AgF2Na (space group Pmma)
functional: PBEsol
mean atomic volume: 13.7 A^3/atom